Calculations on PaScBa$_{2}$O$_{6}$ (C2/m, No. 12) with DFT (LDA) yield a calculated bandgap of 3.48 eV. With DFT-r2SCAN, we obtain for KBa3Ca12Nb16O48 (Fm-3) a calculated bandgap of 0.00 eV. With DFT-HSE06, we obtain for Hg2CdZnSeS3 (Pmm2) a calculated bandgap of 0.96 eV. Calculations on WAuCuTe$_{4}$ (I222, No. 23) with DFT-HSE06 yield a calculated bandgap of 1.07 eV. Calculations on MgZn3Si4P8 (P-4) with an optimally tuned hybrid with spin-orbit coupling yield a calculated bandgap of 2.12 eV. With DFT-HSE06, we obtain for Al$_{5}$SiO$_{2}$N$_{5}$ (P6$_{3}$mc, No. 186) a calculated bandgap of 3.45 eV. Calculations on Al$_{3}$Ga$_{2}$SeI$_{8}$Br (P1, No. 1) with DFT-HSE06 yield a calculated bandgap of 4.04 eV. Calculations on MgMn4S5 (R-3m) with DFT-HSE06 yield a calculated bandgap of 2.97 eV.